Calculated properties

Calculations on Ga_i near the amorphous SiO2/amorphous InGaZnO4 interface, model 2 (interface 2, 0.9 Å into a-InGaZnO4, charge +3: bonded to 5 O, charge +1: bonded to 3 O + 1 Si) with HISS (remark: one site in one model; a metastable level in HSE06; includes a wider rearrangement of the stack; not converged with the cell's size; its depth differs with its charge; the same calculation in HSE06 missed its lab check) yield an ε(+2/+1) − E_VBM, a-InGaZnO4 of 1.57 eV.
Calculations on one Mo atom coadsorbed with 0.25 monolayer of I on Ru(0001) with transition-state theory on RPBE with r2SCAN+rVV10's prefactor (remark: not checked against measurements; the added element's arrangement is assumed) yield a surface-diffusion hop rate per path, lowest-barrier direction, 25 °C of 5900 s⁻¹, a surface-diffusion hop rate per path, lowest-barrier direction, 100 °C of 340000 s⁻¹, a surface-diffusion hop rate per path, lowest-barrier direction, 250 °C of 3.4e+07 s⁻¹ and a surface-diffusion hop rate per path, lowest-barrier direction, 400 °C of 4.4e+08 s⁻¹.
Calculations on a Ga atom (bonded to 4 O at 1.85 to 1.93 Å; 2.3 Å from the defect's centre; 1.1 Å into the amorphous InGa3Zn2O8 from the interface) at an O vacancy with added 2 H (charge +4; 0.4 Å into the amorphous Al2O3 from the interface) in a stack of amorphous Al2O3/amorphous InGa3Zn2O8 heterostructure with HSE06 ΔSCF (remark: atoms' shifts narrowly missed their lab check; one small model of the interface; includes a wider rearrangement of the stack; an unsure alignment; the passivant doesn't stay bonded at the defect) yield a gallium 2p binding energy minus its average over the interior of the amorphous InGa3Zn2O8 lacking the defect of 1.12 eV.
Calculations on CH2CHCHC on a NiSi(010) surface terminated by both Ni and Si atoms (indexed with b < a < c) with rev-vdW-DF2 yield a shortest interfacial C–Si bond, adsorbate C to surface Si of 1.88 Å, a shortest interfacial C–Ni bond, adsorbate C to surface Ni of 2.23 Å, a maximum C-C bond length within the adsorbate of 1.47 Å and a d_max(C-H) within the adsorbate of 1.10 Å.
With HSE06 ΔSCF on r2SCAN geometries, we obtain for an In atom (with a share of the trapped electrons; neighbours O at 2.20, 2.23, 2.25 and 2.27 Å; nearest metal Ga at 2.69 Å; 4.38 Å from the defect) at interstitial H (charge -1; as a hydroxyl; nearest metals Ga at 2.4 Å, Ga at 2.7 Å, Ga at 2.7 Å, Zn at 2.7 Å and Zn at 2.7 Å) in amorphous InGaZnO_x (In/Ga/Zn molar ratio 1/3/2) (remark: not checked against measurements; a learned potential made the glass; metals trap two of the electrons, and in HSE06 such forms are almost never as stable as charge +1; includes a lasting rearrangement of the glass; without the cell's charged background, about 0.2 eV higher per unit of positive charge) an In 3d core-level binding energy shift relative to the In average in the defect-free film of -0.02 eV.
Calculations on the reaction N-H* + Mg(EtCp)2 → N-Mg(EtCp)* + EtCpH (first ligand exchange) on β-Si3N4(0001) with 6.0 NH2 and 6.0 NH per nm² (1.50 nm² cell) with rev-vdW-DF2//r2SCAN+rVV10 (remark: not checked against measurements) yield a reaction energy with reactants and products at infinite separation of 0.00 eV, an energy of reaction ΔEr at the most favourable site studied (reactants and products both separated) of -0.39 eV and a reaction energy from isolated reactants to adsorbed products (before desorption) of 0.06 eV.
With LC-ωPBE-D3(BJ)/SMD//B3LYP-D4, we obtain for the cleavage of the Ge–Si bond by aqueous HF2⁻ in the Ge(SiH3)(OH)2-SiH3 cluster model of SiGe (associative pathway, 6 additional explicit waters, etchant concentration 1 mol/L) (remark: this method missed its lab check) a ΔG of the reactant complex vs. separated reactants (25 °C) of 15.4 kJ mol⁻¹, a Gibbs free energy of the first intermediate (adduct) relative to the separated reactants at 25 °C of 38.3 kJ mol⁻¹, a Gibbs energy of the Ge–Si cleavage transition state (TS2) at 25 °C measured from the reactants at infinite separation of 148.2 kJ mol⁻¹, a relative free energy of the bond-cleaved second intermediate bearing a new group on its center (25 °C, sum of isolated reactants set to zero) of 140.4 kJ mol⁻¹, a ΔG(TS3, 2 H transfers) vs. separated reactants at 25 °C of 145.7 kJ mol⁻¹ and a G(product complex) − G(separated reactants) at 25 °C of -0.5 kJ mol⁻¹.
Calculations on a heterobilayer of HfSSe atop HfS2 obtained from AbC CaB stacking by shifting the upper layer 5/6 of the cell's long diagonal, S-Hf-Se from the bottom (AbC AbC at 1/3, sites lettered bottom first, anions capitalized, common strained lattice) with r2SCAN+rVV10 (remark: not checked against measurements) yield an E_rel (reference: AbC AbC stacking) of 50.06 meV per unit cell, an interlayer spacing d (between the facing atomic planes) of 3.385 Å and an electrostatic potential of the top vacuum region relative to the bottom one of -34.8 mV.